According to r²SCAN+rVV10, a free-standing (011) film of 8 cation layers cut from monoclinic (P21/c) HfO2 (at +3% biaxial strain, bare) (remark: not checked against measurements) has a cation-plane spacing d(1–2), numbered from the outermost plane, mean of top and bottom of 1.140 Å, a cation-plane spacing d(2–3), numbered from the outermost plane, mean of top and bottom of 2.291 Å, a cation-plane spacing d(3–4), numbered from the outermost plane, mean of top and bottom of 1.390 Å and a cation-plane spacing d(4–5), numbered from the outermost plane, mean of top and bottom of 2.174 Å.